Computed values

compound, space group, functional, result
TaTiC2, P-4m2, r2SCAN, phonon resistivity ρ_ph perpendicular to c at T = 300 K 14.50 μΩ cm; phonon-induced electrical resistivity in the c direction at 300 K 14.72 μΩ cm; λ_e-ph 0.349; electron MFP at 300 K 9.599 nm
NiAs-type PdSb, -, r2SCAN, electronic density of states near the Fermi level (within about 0.2 eV) 0.418 states/eV per atom; Fermi velocity averaged over the Fermi surface 8.706 10⁵ m/s; G_VRH 34.86 GPa; Young's modulus (Voigt–Reuss–Hill average) 95.03 GPa; elastic stiffness constant C11 155.8 GPa; elastic stiffness constant C12 109.3 GPa